Calculations on an O atom (bonded to 2 Ga; to 2 Ga and 1 Zn without the defect; 3.12 Å from the defect) at interstitial H (charge -1; as a hydroxyl; nearest metals Ga at 2.4 Å, Zn at 2.6 Å, Zn at 2.7 Å, Zn at 2.8 Å and Zn at 2.8 Å) in a-GaZnO (Ga:Zn = 1:5) with r²SCAN (remark: such values missed their lab check; a learned potential made the glass; metals trap two of the electrons, and in HSE06 such forms are almost never as stable as charge +1; includes a lasting rearrangement of the glass; the sign means little, as η is near 1) yield a C_Q (e²qQ/h) of ¹⁷O of -5.22 MHz and a quadrupolar asymmetry parameter η_Q of 0.93.
With HSE06 on r2SCAN geometries, we obtain for an O atom (bonded to 4 In; 3.10 Å from the defect) at an O vacancy (charge +2; the missing O was bonded to 2 In and 2 Zn; nearest metals Zn at 2.0 Å, In at 2.2 Å, Zn at 2.3 Å, In at 2.4 Å and In at 3.6 Å) in a-InZnO (In:Zn = 2:1) (remark: such values missed their lab check; a learned potential made the glass; includes a lasting rearrangement of the glass) a C_Q (e²qQ/h) of ¹⁷O of 4.17 MHz.
With HSE06 on r2SCAN geometries, we obtain for an O atom (bonded to 1 In and 3 Zn; 2.97 Å from the defect) at interstitial H (charge -1; as H on metal; nearest metals Zn at 1.7 Å, Zn at 1.8 Å, Zn at 2.9 Å, Zn at 2.9 Å and In at 3.1 Å) in amorphous In-Ga-Zn oxide (In:Ga:Zn = 5:1:6) (remark: such values missed their lab check; a learned potential made the glass; usually not the lowest form at this charge) a C_Q (e²qQ/h) of ¹⁷O of 2.84 MHz.
With LAK on r2SCAN geometries, we obtain for an O atom (bonded to 3 Ga; 3.15 Å from the defect) at an O vacancy (charge +2; the missing O was bonded to 1 In and 2 Ga; nearest metals In at 2.3 Å, Ga at 2.5 Å, Ga at 2.9 Å, Ga at 3.1 Å and Ga at 3.3 Å) in a-InGaO (In:Ga = 1:5) (remark: such values missed their lab check; a learned potential made the glass; includes a lasting rearrangement of the glass) a C_Q (e²qQ/h) of ¹⁷O of 5.61 MHz.
Calculations on an O atom (bonded to 1 In and 2 Ga; 3.42 Å from the defect) at an O vacancy (charge +2; the missing O was bonded to 1 In and 2 Ga; nearest metals Ga at 2.2 Å, Ga at 2.3 Å, In at 2.5 Å, Ga at 2.8 Å and Ga at 3.6 Å) in a-InGaO (In:Ga = 1:1) with HSE06 on r2SCAN geometries (remark: such values missed their lab check; a learned potential made the glass) yield a C_Q (e²qQ/h) of ¹⁷O of 6.07 MHz.
Calculations on an O atom (bonded to 3 In and 1 Ga; 2.70 Å from the defect) at interstitial H (charge -1; as H on metal; nearest metals Ga at 1.7 Å, In at 1.9 Å, In at 2.4 Å, Ga at 2.9 Å and Ga at 3.4 Å) in amorphous In-Ga oxide (In:Ga = 1:2) with r²SCAN (remark: such values missed their lab check; a learned potential made the glass; usually not the lowest form at this charge) yield a C_Q (e²qQ/h) of ¹⁷O of -2.10 MHz and a quadrupolar asymmetry parameter η_Q of 0.80.
With LAK on r2SCAN geometries, we obtain for an O atom (bonded to 2 Ga and 1 Zn; 2.74 Å from the defect) at an O vacancy (charge +2; the missing O was bonded to 2 Ga and 1 Zn; nearest metals Ga at 2.7 Å, Ga at 3.2 Å, Ga at 3.3 Å, Zn at 3.4 Å and Ga at 3.5 Å) in a-GaZnO (Ga:Zn = 1:1) (remark: such values missed their lab check; a learned potential made the glass; includes a lasting rearrangement of the glass) a C_Q (e²qQ/h) of ¹⁷O of 4.49 MHz.
With HSE06 on r2SCAN geometries, we obtain for an O atom (bonded to 1 In and 2 Ga; 2.68 Å from the defect) at an O vacancy (charge 0; the missing O was bonded to 1 In and 2 Ga; nearest metals Ga at 1.5 Å, In at 2.1 Å, Ga at 2.1 Å, In at 3.0 Å and In at 3.5 Å) in amorphous In-Ga oxide (In:Ga = 2:1) (remark: such values missed their lab check; a learned potential made the glass) a C_Q (e²qQ/h) of ¹⁷O of 6.08 MHz.